DD-RSH-CAM+SOC run on tetragonal YNbO₄ (space group I4₁/a, No. 88), +1.5% [001] uniaxial strain, lateral dimensions fixed finished: calculated band gap = 6.8 eV [experiment: unstrained YNbO4 (C2/c): optical gap = 4.4 eV (luminescence excitation spectrum)]
r²SCAN+D3(BJ) run on MgSc2Ti (space group Cmmm) finished: calculated band gap = 0.0 eV